DFT results

r2SCAN+U run on YFeInO4 [Cm] finished: cell volume per atom = 13.8 Å^3/atom